Calculations on a neutral vacancy on the magnesium sublattice in MgCr2O4 (magnesium chromite) [I41/amd, No. 141] (28 atoms per supercell) with r2SCAN yield a mean outward shift of the defect site's first shell of neighbours of 0.108 Å and a largest shift of a host atom of 0.111 Å.

Calculations on a neutral potassium-on-indium antisite in InKTe2 [I4/mcm, No. 140] (32 atoms per supercell) with PBE+D4 (remark: doubtful: the moment doesn't fit the electron count, so bands are partly filled on this k-mesh) yield a net spin moment of the cell of 1.727 μB and a largest spin moment on one atom of 0.136 μB.

With r2SCAN, we obtain for the (11-20) facet of C2NbV [P-6m2, No. 187] (slab thickness = 4.4 Å) (remark: doubtful) a density of states within about 0.2 eV of the Fermi level of 0.613 states/eV per atom.

Calculations on Ag3As2Ca3P [P-62m, No. 189] with SevenNet-0 (machine-learned potential) yield a shear modulus (Hill average) of 22.02 GPa, a Young's modulus (Hill average) of 58.58 GPa, an elastic constant C11 of 82.84 GPa, an elastic constant C12 of 41.04 GPa, an elastic constant C13 of 43.45 GPa and an elastic constant C33 of 97.95 GPa.